Computed values

NiAgAl$_2$ (P4/mmm), (110) slab, 10.2 Å film; HSE06 hybrid DFT (remark: doubtful); electronic DOS in a window of about ±0.2 eV centered on the Fermi energy: 0.258 states/eV per atom